We ran r2SCAN on Ca4Sc3N5 [P-3m1] and found that its rigidity modulus is 24 GPa and its Young's modulus E is 64 GPa.

When tetragonal CuTlS [P4/nmm] is calculated with r2SCAN+rVV10, the rigidity modulus is 12 GPa and the Young's modulus E is 33 GPa.

We ran r2SCAN+U on monoclinic VTl₂O₄ [P2₁/m] and found that its rigidity modulus is 16 GPa and its Young's modulus E is 45 GPa.

We ran r2SCAN on hexagonal ZnBe₃Sc₂ [P6₃/mmc] and found that its rigidity modulus is 73 GPa and its Young's modulus E is 173 GPa.

When monoclinic NiBiAg₃O₆ [C2] is calculated with r2SCAN+U, the rigidity modulus is 26 GPa and the Young's modulus E is 73 GPa.

We ran r2SCAN+rVV10 on tetragonal ThLa₂O₄Te [P4/mmm] and found that its rigidity modulus is 53 GPa and its Young's modulus E is 136 GPa.

When cubic SF₇B [P2₁3] is calculated with r2SCAN+rVV10, the rigidity modulus is 7 GPa and the Young's modulus E is 17 GPa.

We ran r2SCAN on orthorhombic NiGe [Pnma] and found that its rigidity modulus is 70 GPa and its Young's modulus E is 182 GPa.

When BaDyAuSe3 [Cmcm] is calculated with r2SCAN+rVV10, the rigidity modulus is 26 GPa and the Young's modulus E is 68 GPa.

When hexagonal Ti₂SeS [P-6m2] is calculated with r2SCAN, the rigidity modulus is 97 GPa and the Young's modulus E is 234 GPa.

We ran r2SCAN on Mg2TiO3 [P63/mmc] and found that its rigidity modulus is 158 GPa and its Young's modulus E is 373 GPa.

When FeAl2Si [P42/mnm] is calculated with r2SCAN, the rigidity modulus is 67 GPa and the Young's modulus E is 170 GPa.